Calculated properties

r2SCAN+rVV10 gives a surface Ir atom (bonded to H and 9 Ir, and to C of the adsorbate; 0.2 Å above the adsorbate-free surface's top heavy atom) beside the adsorbed product of the step Me* → CH2* + H* (earlier: Me is adsorbed alone) on bare Ir(111) (coverage 0.98 per nm²) (remark: the product may have lower forms) a bond length Ir-H of 1.74 Å, a shortest bond length Ir-Ir of 2.67 Å, a longest bond length Ir-Ir of 2.83 Å and a bond length Ir-C (to the adsorbate) of 2.08 Å.